crystal & space group & case & theory & remark & result \\
\hline
Ti5Si3 & P6_3/mcm & interstitial bromine atom (Br_i), energetically preferred site, Br with 6 neighboring Ti, referenced to Br2 gas & RPBE on rescaled r2SCAN geometries & not checked against measurements & solution energy (without zero-point energy) 0.32 eV; solution energy (with zero-point energy from r2SCAN) 0.35 eV \\
amorphous Ta2O5 & - & one Ne atom, at one cell's lowest site, centred 2.38 Å from the nearest atom of the undisturbed glass, closest contact Ne to O 2.49 Å & r2SCAN+rVV10 & not checked against measurements; a learned potential made the glass & solution energy (from the free gas, negative if bound) 0.00 eV; zero-point correction to the solution energy 0.03 eV \\
Ta2N & P-31m & osmium at the tantalum position (Os_Ta) & r2SCAN meta-GGA & not checked against measurements & solution energy (against bulk Os and bulk Ta) 2.92 eV \\
a-HfAl2O5 & - & one Ar atom, at the minimum-energy site of one simulation cell, centre 2.27 Å from the closest atom of the guest-free glass, closest contact Ar···O = 2.67 Å & r2SCAN+rVV10 & not checked against measurements; a learned potential made the glass & solution energy (from the free gas, negative if bound) 1.07 eV; zero-point correction to the solution energy 0.03 eV \\
one excess Zr atom in hydrogenated a-SiN at 20 at.% H & - & charge state q = +2, electron chemical potential at midgap, average over the cells' most stable sites & r2SCAN+rVV10 on r2SCAN geometries & not checked against measurements; the glass is a bond-switching model & solution energy (against bulk Zr) -0.02 eV; solution energy (against a free Zr atom) -5.98 eV \\
Au & Fm-3m & Os on Au's site & optB86b-vdW on r2SCAN geometries & not checked against measurements; a moment differs between the k-meshes & solution energy (against bulk Os) 2.35 eV \\
RuTi & Pm-3m & Rh on Ru's site, rich limits set by the pure elements or spontaneous vacancies, ignoring other compounds & PBEsol on r2SCAN geometries & not checked against measurements & solution energy (Ru-rich, Rh from bulk Rh) -0.09 eV; solution energy (Ti-rich, Rh from bulk Rh) -1.60 eV \\
Re & P6_3/mmc & substitutional osmium impurity (Os_Re) & RPBE on r2SCAN geometries & not checked against measurements & solution energy (against bulk Os) -0.24 eV \\
TiSi2 & Fddd & osmium at the silicon position (Os_Si) & PBEsol on r2SCAN geometries & not checked against measurements & solution energy (against bulk Os and bulk Si) 1.81 eV \\
NbN & P-6m2 & osmium at the niobium position (Os_Nb) & optB86b-vdW on r2SCAN geometries & not checked against measurements & solution energy (against bulk Os and bulk Nb) 4.52 eV \\
excess Co atom in non-crystalline ZrSiO4 & - & charge state q = +3, electron chemical potential at midgap, average over the cells' most stable sites & r2SCAN meta-GGA & not checked against measurements; a learned potential made the glass & solution energy (against bulk Co) 1.90 eV; solution energy (against a free Co atom) -2.73 eV \\
amorphous MgAl2O4 & - & one N2 molecule, at one cell's lowest site, centred 2.42 Å from the nearest atom of the undisturbed glass, closest contact N to Al 1.97 Å & rev-vdW-DF2 on r2SCAN+rVV10 geometries & not checked against measurements; a learned potential made the glass; the gas is partly an ion, which semilocal DFT favours & solution energy (from the free gas, negative if bound) 1.97 eV \\
silicon-rich hydrogenated amorphous silicon nitride (SiN:H) with 13% H (modelled as Si52N56H16) & - & one N2 molecule, at one cell's lowest site, centred 2.24 Å from the nearest atom of the undisturbed glass, closest contact N to H 2.14 Å & r2SCAN+rVV10 & not checked against measurements; the glass is a bond-switching model; for the intact gas, which may also react with the glass & solution energy (from the free gas, negative if bound) 0.10 eV; zero-point correction to the solution energy 0.05 eV \\
IrSi & Pnma & interstitial iron atom (Fe_i) & r2SCAN meta-GGA & not checked against measurements & solution energy (against bulk Fe) 1.48 eV \\
Ta2C & P-3m1 & zinc at the tantalum position (Zn_Ta) & PBEsol on r2SCAN geometries & not checked against measurements & solution energy (against bulk Zn and bulk Ta) 3.12 eV \\
ZrSi2 & Cmcm & beryllium at the silicon position (Be_Si), lowest-energy inequivalent site, rich limits bounded by the elemental phases or spontaneous vacancy formation, competing compounds not considered & PBEsol on r2SCAN geometries & not checked against measurements & solution energy (Zr-rich, Be from bulk Be) -0.93 eV; solution energy (Si-rich, Be from bulk Be) 0.21 eV \\
AuAl2 & Fm-3m & niobium at the gold position (Nb_Au), rich limits from the elemental reference phases or the onset of spontaneous vacancy formation, neglecting secondary compound phases & RPBE on r2SCAN geometries & not checked against measurements & solution energy (Au-rich, Nb from bulk Nb) 3.56 eV; solution energy (Al-rich, Nb from bulk Nb) 2.31 eV \\
excess Ir atom in non-crystalline TiSi2O6 & - & charge state q = +2, electron chemical potential at midgap, average over the cells' most stable sites & DD-PBE0 on r2SCAN geometries & not checked against measurements; a learned potential made the glass; the glass settled further in some cells & solution energy (against a free Ir atom) -3.33 eV \\
Pd2Si & P-62m & B trapped at a vacancy of Si, the lowest of the inequivalent Si sites, B next to 9 Pd, including the vacancy's formation, B taken from α-rhombohedral B, removed Si referred to the pure element & r2SCAN meta-GGA & not checked against measurements & solution energy (without zero-point energy) 1.78 eV \\
HfN & Fm-3m & germanium at the hafnium position (Ge_Hf) & RPBE on r2SCAN geometries & not checked against measurements & solution energy (against bulk Ge and bulk Hf) 4.76 eV \\
V2AlC & P63/mmc & Os on V's site & PBEsol on r2SCAN geometries & not checked against measurements & solution energy (against bulk Os and bulk V) 1.41 eV \\
excess Co atom in non-crystalline Y2O3 & - & charge state q = +2, electron chemical potential at midgap, average over the cells' most stable sites & HSE06 on r2SCAN geometries & not checked against measurements; a learned potential made the glass; the glass settled further in some cells & solution energy (against a free Co atom) -3.67 eV \\
RuSi & Pm-3m & rhenium at the ruthenium position (Re_Ru), rich limits from the elemental reference phases or the onset of spontaneous vacancy formation, neglecting secondary compound phases & PBEsol on r2SCAN geometries & not checked against measurements & solution energy (Ru-rich, Re from bulk Re) 0.18 eV; solution energy (Si-rich, Re from bulk Re) -0.74 eV \\
Ti2AlN & P6_3/mmc & oxygen trapped by the nitrogen vacancy, O adjacent to 6 Ti, relative to the defect-free crystal and gas-phase O2, pure N as reservoir for the removed N & r2SCAN meta-GGA & not checked against measurements & solution energy (without zero-point energy) -1.25 eV; solution energy (with zero-point energy) -1.21 eV \\
Mo2N & I41/amd & Na on Mo's site & r2SCAN meta-GGA & not checked against measurements; the host's order may not be its lowest; the perfect host can distort, which makes this less sure; the ideal crystal is unstable in this method; may not be converged with the cell's size & solution energy (against bulk Na and bulk Mo) 0.17 eV \\
excess Ir atom in non-crystalline WO3 & - & charge state q = +3, electron chemical potential at midgap, average over the cells' most stable sites & DD-PBE0 on r2SCAN geometries & not checked against measurements; a learned potential made the glass; the glass settled further in some cells & solution energy (against a free Ir atom) -8.49 eV \\
Ti2N & P4_2/mnm & calcium at the titanium position (Ca_Ti), rich limits from the elemental reference phases or the onset of spontaneous vacancy formation, neglecting secondary compound phases & r2SCAN meta-GGA & not checked against measurements & solution energy (Ti-rich, Ca from bulk Ca) 3.04 eV; solution energy (N-rich, Ca from bulk Ca) 0.84 eV \\
an extra W atom in amorphous LaAlO3 & - & charge +2, Fermi level at mid-gap, mean over cells' lowest sites & PBEsol on r2SCAN geometries & not checked against measurements; a learned potential made the glass & solution energy (against bulk W) 2.89 eV; solution energy (against a free W atom) -6.25 eV \\
Nb2N & P-31m & Mg on Nb's site, rich limits set by the pure elements or spontaneous vacancies, ignoring other compounds & RPBE on r2SCAN geometries & not checked against measurements & solution energy (Nb-rich, Mg from bulk Mg) 1.14 eV; solution energy (N-rich, Mg from bulk Mg) -0.08 eV \\
Ru2Al3 & I4/mmm & silicon at the aluminum position (Si_Al), most favorable crystallographically distinct site & PBEsol on r2SCAN geometries & not checked against measurements & solution energy (against bulk Si and bulk Al) -0.44 eV \\
Ta2AlC & P6_3/mmc & manganese at the aluminum position (Mn_Al) & r2SCAN meta-GGA & not checked against measurements & solution energy (against bulk Mn and bulk Al) 0.73 eV \\
Ti2AlC & P6_3/mmc & nitrogen trapped by the carbon vacancy, N adjacent to 6 Ti, relative to the defect-free crystal and gas-phase N2, pure C as reservoir for the removed C & PBEsol on rescaled r2SCAN geometries & not checked against measurements & solution energy (without zero-point energy) -2.32 eV; solution energy (with zero-point energy from r2SCAN) -2.29 eV \\